Ni3Zn3GaAs [Amm2, orthorhombic]; DFT (PBEsol); calculated band gap 0.00 eV
BiTeI, sheet, +2% biaxial strain in its plane; BLYP; wavenumber of the lowest-lying optical phonon at the Brillouin zone centre (negative if imaginary) 51.48 cm-1